Calculated properties

Q: What does DFT (r2SCAN) give for CrWCl4F2 (space group P-1) (remark: doubtful: it includes the strain energy of another functional's geometry)?
A: The mixing enthalpy with respect to R-3 CrWF6 and R-3 CrWCl6 is -19.23 meV/atom.